First-principles data

H loss from Si3H8* to form SiH3SiH2SiH2* and H* on the Si-terminated (112) facet of tetragonal-phase MoSi2 already carrying 16.9 Si adatoms per nm² (1.24 nm² cell) was studied in harmonic transition-state theory on r2SCAN+rVV10//rev-vdW-DF2 (remark: the same calculation in rev-vdW-DF2 missed its lab check on clean surfaces' barriers; the layer has a lower arrangement that the search missed; the surface itself rearranges; counts from the reactant's rearranged layer), where its log10 of the reactive sticking coefficient at 300 °C equals -4.2. Within DFT-r2SCAN, a freestanding (100) thin film (t = 0.44 nm) of CoSi (P213) (8 atomic layers, both faces Co/Si-terminated and cut 0.87 Å above the next Co/Si layer) (remark: not checked against measurements; the relaxation wasn't fully converged; magnetic here, unlike the bulk, perhaps spuriously) is found to have an energy per atom relative to the bulk crystal at 0 K of 0.596 eV/atom and an excess energy normalized by the nominal surface area at 0 K of 1.99 J m⁻². Within DFT-HSE06, a single nitrogen vacancy near the interface of fully strained Al0.25Ga0.75N on (0001)-oriented GaN (6.0 Å into the Al0.25Ga0.75N from interface 1, the Ga face, (0001), of GaN against Al0.25Ga0.75N, at a site bonded to 1 Al + 3 Ga) (remark: one site in one model) is found to have an integrated spin density in charge state -1 of 0.00 μB and a shortest Ga-Ga distance across the vacancy in charge state -1 of 2.65 Å. CH3NH2/RuSi(110) (CsCl-type, Ru/Si-terminated) was studied in optB88-vdW//rev-vdW-DF2 (remark: the same calculation in rev-vdW-DF2 missed its lab check), where its adsorbate binding energy (negative = attractive) equals -1.16 eV and its ΔE_form with CH4, NH3 and H2 gases as the energy reference equals -0.13 eV. Within DFT-r2SCAN, monoclinic P21/c ZrO2 with 6.25% cation-site Sc doping and 1.56% of O sites vacant for charge compensation (clamped to the polar phase's (001) plane at -2% biaxial strain, in its own lowest orientation, one quasi-random Zr30Sc2O63 cell) (remark: not checked against measurements) is found to have a calculated band-gap energy (counting any defect levels) of 3.99 eV. gaseous Hf(OEt)3 (name: triethoxohafnium) was studied in ωB97M-V//ωB97X-D3(BJ), where its contribution of hafnium 5d atomic orbitals to the molecular orbital that loses an electron on vertical ionization equals 54 %, its contribution of hafnium 6s atomic orbitals to the molecular orbital that loses an electron on vertical ionization equals 41 %, its vacated-MO fraction outside the free atoms' occupied AO shells (vertical ionization) equals 4 % and its rms radius of the orbital vacated by ionization without geometry relaxation equals 1.7 Å. an anatase cell of 16 TiO2 units with aluminum replacing 1 of the titanium atoms and 1 Li in the interstices (lowest arrangement found, stress-free, space group C2, the ideal anatase cell's axes a ≤ b) was studied in DFT (LDA) (remark: not checked against measurements; includes local shifts around the defects), where its average polar displacement of Ti along a equals 0.004 Å, its site-averaged Ti polar displacement δ_b equals 0.004 Å, its mean polar displacement Δ_Ti along c equals 0.000 Å and its ionic polarisation (point-charge model, formal valences) equals 0.8 μC/cm2. the aqueous equilibrium [SiF4(H2O)2] + F⁻ ⇌ [SiF5(H2O)]⁻ + H2O was studied in ωB97M-V/SMD//B3LYP-D4 with no outer waters (remark: this method missed its lab check; the method's mean absolute error on like measurements is 8.1 log units), where its lg K for complex formation at 25 °C equals 21.8 and its Δ_rG° at 25 °C equals -124.5 kJ mol⁻¹. Within RPBE//rev-vdW-DF2, the reaction Ti(NH2)Br* → Ti(NH2)* + Br* on N/Ti-terminated TiN(100) (remark: this method puts whole depositions too far uphill) is found to have a ΔE of reaction with adsorbates at infinite separation of 1.43 eV. tricarbonyl(1,3-cyclohexadiene)ruthenium adsorbed on Mo(110), with half a layer of O in threefold hollows (2×1) (coverage 0.89 per nm², intact) was studied in vdW-DF2 (remark: not checked against measurements; at best metastable, as a reacted form is lower in r2SCAN+rVV10), where its electronic adsorption energy ΔE_ads, exothermic negative equals -0.18 eV. the gas-phase dissociative electron attachment e⁻ + AlCp → Al⁻ + Cp was studied in r2SCAN-D4//ωB97X-D3(BJ) (remark: not checked against measurements), where its reaction threshold energy from thermochemistry at 0 K equals 3.31 eV. Within LAK + defect scattering theory, interstitial H in Al3Zr (I4/mmm) (D023 structure) (remark: not checked against measurements) is found to have an isotropic average of the dilute-limit defect resistivity per at.% of 2.57 μΩ cm per at.%.